Computed values

Mg2CdO3 (space group Cc) by DD-r²SCANH -> computed maximum gap around the Fermi energy 4.546 eV, computed E_LUMO − E_HOMO 4.546 eV